[LAK ΔSCF on r2SCAN geometries] InGaZnO4 in the amorphous phase, O atom (neighbours Zn at 2.02 Å (which has 4 O), In at 2.13 Å (5 O), In at 2.14 Å (6 O), In at 2.27 Å (6 O)), melt-quench model no. 2, without defects (remark: not checked against measurements; a learned potential made the glass): core-level O 1s binding-energy shift (relative to its element's mean in the defect-free film) = 0.23 eV